Calculated properties

cobalt disilicide [Fm-3m], (111) cleavage with Ga replacing Si atoms at the fracture plane, CaF2-type structure, Ga areal density 2.05 nm⁻² or 1 per 4 in-plane primitive cells, neutral supercell, cut between layers spaced 1.53 Å, Si outermost on both faces; r2SCAN (remark: not checked against measurements); change in relaxed cleavage energy per gallium atom (energy of segregation from the crystal to the cleaved surface, negative means embrittlement) -0.38 eV; relative change in relaxed W_sep vs. the pure crystal -3.7 %; energy per unit cross-sectional area to cleave into two relaxed surfaces 3.23 J m⁻²